According to r2SCAN meta-GGA, marcasite-type osmium ditelluride has an rms displacement u_rms of Os along [100] at T = 298 K of 0.054 Å, a root mean square displacement (RMSD) of Os along the crystallographic b axis at 298 K of 0.051 Å, an rms displacement of Os along c at 298 K of 0.054 Å, an rms displacement u_rms of Te along [100] at T = 298 K of 0.060 Å, a root mean square displacement (RMSD) of Te along the crystallographic b axis at 298 K of 0.057 Å and an rms displacement of Te along c at 298 K of 0.059 Å.

According to r²SCAN+SOC, free holes in dysprosium orthoaluminate (DyAlO3) in Pnma, No. 62 has a Seebeck coefficient at 900 K and a carrier concentration of 1e+18 cm⁻³ of 850 uV/K, a Seebeck coefficient at 900 K and a carrier concentration of 1e+19 cm⁻³ of 652 uV/K, a Seebeck coefficient at 900 K and a carrier concentration of 1e+20 cm⁻³ of 454 uV/K and a Seebeck coefficient at 900 K and a carrier concentration of 1e+21 cm⁻³ of 261 uV/K.

At the r2SCAN meta-GGA level, LaNb7O19 in P321 shows a max. EO coefficient rij of 3.13 pm/V, a max. electro-optic FOM (n³r) of 43.9 pm/V and a maximum electro-optic figure of merit n³r/ε (ε along the field) of 0.72 pm/V.

At the r2SCAN meta-GGA level, CaAl2O(BO3)2 in R-3c, No. 167 shows a constant-volume specific heat capacity at 298 K of 0.801 J g⁻¹ K⁻¹.

According to r2SCAN meta-GGA, CeNF in P4/nmm, No. 129 (at 300 K) has a κph of 8.3 W/m·K, a lattice thermal conductivity κl in the absence of isotopic disorder of 8.3 W/m·K, a lattice thermal conductivity κL for 100 nm grains of 6.6 W/m·K, a phonon thermal diffusivity Dph of 3.5 mm²/s, a constant-volume volumetric heat capacity ρc_v of 2.39 MJ/(m³ K) and an anharmonic phonon line width in % of frequency (heat-capacity-weighted average) of 2.3.

At the r2SCAN meta-GGA level, cuprous nitride (Cu3N) in Pm-3m, No. 221 (at 300 K) shows a κph of 9.6 W/m·K, a lattice thermal conductivity κl in the absence of isotopic disorder of 9.8 W/m·K, a lattice thermal conductivity κL for 100 nm grains of 7.8 W/m·K, a phonon thermal diffusivity Dph of 3.8 mm²/s, a constant-volume volumetric heat capacity ρc_v of 2.56 MJ/(m³ K) and an anharmonic phonon line width in % of frequency (heat-capacity-weighted average) of 1.4.

At the r2SCAN meta-GGA level, Nb2Pd3Se8 in Pbam, No. 55 (at 600 K) shows a κ_lat (a axis) of 1.3 W/m·K, a lattice thermal conductivity along [010] of 1.0 W/m·K and a κL,c of 9.6 W/m·K.

At the HSE06+SOC level, electrons in cubic BaCl2 in Fm-3m shows a Seebeck coefficient at 600 K and a carrier concentration of 1e+18 cm⁻³ of -673 uV/K, a Seebeck coefficient at 600 K and a carrier concentration of 1e+19 cm⁻³ of -475 uV/K, a Seebeck coefficient at 600 K and a carrier concentration of 1e+20 cm⁻³ of -282 uV/K and a Seebeck coefficient at 600 K and a carrier concentration of 1e+21 cm⁻³ of -116 uV/K.

At the r²SCAN+SOC level, holes in Ba2Zn3As2O2 in I4/mmm (remark: The undoped crystal's own electrons and holes change the coefficient by 10 μV/K or more up to 10¹⁸ per cm³ at 600 K and up to 10¹⁹ at 900 K, and the second set's often at heavier doping and lower temperature too. Those values, of which some even have their sign reversed, hang on the gap, and on giving electrons and holes the same relaxation time. r2SCAN usually makes a gap too narrow. HSE06 gives these bands a gap of 0.96 eV) shows a Seebeck coefficient at 900 K and a carrier concentration of 1e+18 cm⁻³ of -75 uV/K, a Seebeck coefficient at 900 K and a carrier concentration of 1e+19 cm⁻³ of 366 uV/K, a Seebeck coefficient at 900 K and a carrier concentration of 1e+20 cm⁻³ of 257 uV/K and a Seebeck coefficient at 900 K and a carrier concentration of 1e+21 cm⁻³ of 101 uV/K.

According to r²SCAN+U and HSE06, CaAgFeF6 in P42nm has an elastic stiffness constant C11 of 82.9 GPa, an elastic stiffness constant C12 of 70.9 GPa, an elastic stiffness constant C13 of 61.4 GPa, an elastic stiffness constant C33 of 127 GPa, an elastic stiffness constant C44 of 9.7 GPa and an elastic stiffness constant C66 of 57.9 GPa.

At the r²SCAN+SOC level, tantalum(IV) chloride (TaCl4) in C2/m, No. 12 (remark: The undoped crystal's own electrons and holes change the coefficient by 10 μV/K or more up to 10¹⁹ per cm³ at 900 K, and the second set's often at heavier doping and lower temperature too. Those values, of which some even have their sign reversed, hang on the gap, and on giving electrons and holes the same relaxation time. r2SCAN usually makes a gap too narrow. HSE06 gives these bands a gap of 2.09 eV; The holes are so heavy that they may hop rather than move in bands, which the calculation assumes) shows a S (undoped, τ ∝ 1/DOS, 900 K) of -793 uV/K.

According to r²SCAN+rVV10, KMgIrCl6 in P-31c (at 300 K) has a median group speed of heat-carrying modes in the direction of best heat conduction of 1.6 km s⁻¹ and a median lifetime of heat-carrying phonons along the direction of highest thermal conductivity of 6.4 ps.